Calculated properties

At the HSE06 on r2SCAN geometries level, an O atom (bonded to 2 In and 2 Zn; 2.50 Å from the defect) at an O vacancy holding one H (charge +1; as H on metal; the missing O was bonded to 1 In and 3 Zn; nearest metals Zn at 1.9 Å, In at 1.9 Å, Zn at 2.0 Å, Zn at 3.1 Å and Zn at 3.2 Å) in InGaZnO4 in a low-density amorphous state at 4.75 g/cm³ (remark: such values missed their lab check; a learned potential made the glass) shows a quadrupole coupling C_Q of ¹⁷O of -2.19 MHz.